Computed values

| compound | space group | functional | calculated Eg [eV] |
|---|---|---|---|
| orthorhombic LiAg2Sb | Cmcm | r2SCAN meta-GGA | 0.00 |
| SbTeCl | Pmn21 | HSE06 hybrid DFT | 0.64 |